First-principles data

formula & case & theory & remark & result \\
\hline
CCCHCC adsorbed on the AlCl-precovered (5.5 nm⁻²), Al/Co-terminated CoAl(110) surface & 0.91 nm² cell & r2SCAN+rVV10//rev-vdW-DF2 & the same calculation in rev-vdW-DF2 missed its lab check on clean surfaces; the slab's lower magnetic state isn't used & formation energy (reference species: CH4(g), H2(g)) 8.67 eV; ΔΔE_ads vs. clean surface (positive = weaker binding) 1.19 eV \\
N on O's site in amorphous In-Ga oxide (In:Ga = 1:5) & mean over 9 sites with 3 Ga around the defect's anion, Fermi level at the conduction band minimum, against ½N2 and ½O2 & HSE06 hybrid DFT & a learned potential made the glass; not checked against measurements, and a related check on crystals missed; a single hole may be bound too weakly & defect formation energy E^f[X^q] for q = 0 4.54 eV \\
oxygen interstitial near the heterointerface of an amorphous HfO2 film on amorphous InGa3Zn2O8 & 3.1 Å into the amorphous HfO2 from interface 1, bonded to 1 Hf + 2 O at charge +2, bonded to 4 Hf at charge -2, Fermi level at the VBM of amorphous InGa3Zn2O8, against O2 molecules & HSE06 hybrid DFT & one site in one model; includes a wider rearrangement of the stack; not converged with the cell's size; its depth differs with its charge; not checked against measurements & E^f (q = -1) 3.10 eV \\
F interstitial in amorphous In-Ga-Zn-O (In:Ga:Zn = 2:1:1) & at a site where it rests at charge -1 as a fluoride ion, with F bonded to In at 2.22 Å, In at 2.23 Å, Fermi level at the conduction band minimum, against ½F2 & DD-PBE0 & a learned potential made the glass; not checked against measurements; one site in one model & defect formation energy E^f[X^q] for q = -1 -3.52 eV \\
RuH2(PF3)3 on Al/Ru-terminated RuAl(110) & - & optB88-vdW//rev-vdW-DF2 & the same calculation in rev-vdW-DF2 missed its lab check; some starts fell apart, so it may be short-lived & ΔEf [Ru(s), HF(g), PH3(g), H2(g) reference] -8.65 eV \\
SiBrI2 adsorbed on Si-terminated HfSi(210) (axes b < c < a) & - & r2SCAN+rVV10//rev-vdW-DF2 & the same calculation in rev-vdW-DF2 missed its lab check; some starts fell apart, so it may be short-lived & E_form using HBr, SiH4, HI and H2 gases as references -4.66 eV \\
an Al vacancy near the interface of Al2O3 on Al0.25Ga0.75N(0001) & 3.4 Å into the Al0.25Ga0.75N from interface 1, the Ga face, (0001), of Al0.25Ga0.75N against Al2O3, at a site bonded to 4 N, Fermi level at the VBM of Al0.25Ga0.75N, against fcc Al & HSE06 hybrid DFT & one site in one model; the defect moves or rebonds away from this site; a hybrid's energy for a metal is a doubtful reference; not checked against measurements & E^f (q = +4) 6.77 eV; E^f (q = +3) 7.05 eV; E^f (q = +2) 7.96 eV \\
Cl interstitial in amorphous In-Ga-Zn-O (In:Ga:Zn = 4:2:3) & at a site where it rests at charge -1 as a chloride ion, with Cl bonded to Zn at 2.62 Å, In at 2.71 Å, Zn at 2.78 Å, In at 2.82 Å, In at 2.82 Å, Fermi level at the conduction band minimum, against ½Cl2 & HSE06 (relaxed in HSE06) & a learned potential made the glass; not checked against measurements; one site in one model; includes a lasting rearrangement of the glass & defect formation energy E^f[X^q] for q = -1 -1.39 eV \\